Simulation summary

low-density amorphous InGaZnO4 (4.75 g/cm³), 10 O atoms (those within 4 Å of the defect) at an O vacancy holding one H (charge +1; as H on metal; the missing O was bonded to 2 In and 1 Zn; nearest metals In at 1.7 Å, In at 2.4 Å, Ga at 3.1 Å, Zn at 3.3 Å and In at 3.6 Å) by DFT (r2SCAN) (remark: not checked against measurements; a learned potential made the glass; without the cell's charged background, about 0.2 eV higher per unit of positive charge) -> average initial-state O 1s core-level binding energy shift relative to the same atoms in the defect-free structure 0.03 eV